Calculated properties

[r2SCAN+rVV10//rev-vdW-DF2] H2(ads) → 2 H(ads) on Si-terminated tetragonal WSi2(112), Cl precoverage 9.6 nm⁻², 1.24 nm² of surface per periodic cell (remark: the same calculation in rev-vdW-DF2 missed its lab check on clean surfaces' barriers; the surface itself rearranges; the layer rearranges into a lower form than its reference; the barrier may be far too high, as the path may not begin at the reactant's lowest pose; the saddle has no imaginary mode on a rigid slab; counts from the reactant's rearranged layer; the search may have missed a lower arrangement of the layer; may include a further rebuilding of the surface; DFT didn't follow the whole path): Ea of the reverse step, with the products adsorbed apart as the reference = 0.94 eV